formula & symmetry & method & remark & result \\
\hline
orthorhombic HfGe$_2$SiO$_8$ & Immm & PBE & - & enthalpy of formation -2.19 eV atom⁻¹ \\
hexagonal Pb$_5$As$_3$H & P6$_3$/mcm & PBEsol & doubtful & electronic DOS in a window of about ±0.4 eV centered on the Fermi energy 0.297 states/eV per atom \\